MS2 run on Pb2TaScGe2 in C2, +4.5% isotropic strain within the (100) plane finished: D(E) averaged from about 0.2 eV below to about 0.2 eV above E_F = 0.476 states/eV per atom
DFT-PBEsol run on Fe3CoPt4 in C2/m, +1% uniaxial strain along [001], other dimensions held finished: D(E) averaged from about 0.2 eV below to about 0.2 eV above E_F = 0.655 states/eV per atom, spin polarisation of the electronic states near the Fermi level = -41.06 %, largest atomic spin magnetic moment = 3.072 μ_B
DFT (LDA) run on MoHfW2S4Se4, sheet finished: D(E) averaged from about 0.2 eV below to about 0.2 eV above E_F = 0.400 states/eV per atom
DFT-r2SCAN run on cubic BaFeO3 in Pm-3m, +1% biaxial strain in the (001) plane finished: D(E) averaged from about 0.2 eV below to about 0.2 eV above E_F = 0.139 states/eV per atom, spin polarisation of the electronic states near the Fermi level = 52.14 %, largest atomic spin magnetic moment = 3.414 μ_B
PW91 run on Al2Hf4CN in P-3m1, -2.4% isotropic strain within the (0001) plane finished: D(E) averaged from about 0.2 eV below to about 0.2 eV above E_F = 0.348 states/eV per atom
DFT-PBE run on VPBr in P-6m2 (remark: doubtful) finished: D(E) averaged from about 0.2 eV below to about 0.2 eV above E_F = 0.602 states/eV per atom
PBE+D4 run on CuLiAsCl in Pmmn finished: D(E) averaged from about 0.2 eV below to about 0.2 eV above E_F = 0.218 states/eV per atom
SCAN run on AlIn2P2Sb in P3m1 (remark: doubtful) finished: D(E) averaged from about 0.2 eV below to about 0.2 eV above E_F = 0.020 states/eV per atom
DFT-r2SCAN run on VBiTe4 in P-6m2 finished: D(E) averaged from about 0.2 eV below to about 0.2 eV above E_F = 0.461 states/eV per atom, spin polarisation of the electronic states near the Fermi level = 20.76 %, largest atomic spin magnetic moment = 1.342 μ_B
WC run on Hg2STe in R3m finished: D(E) averaged from about 0.2 eV below to about 0.2 eV above E_F = 0.082 states/eV per atom
PBE+D3 run on Sn2CdAu in P-3m1, +3% isotropic strain within the (10-10) plane finished: D(E) averaged from about 0.2 eV below to about 0.2 eV above E_F = 0.370 states/eV per atom
PBE+D3 run on CdSb2 in P21/m (remark: doubtful) finished: D(E) averaged from about 0.2 eV below to about 0.2 eV above E_F = 0.383 states/eV per atom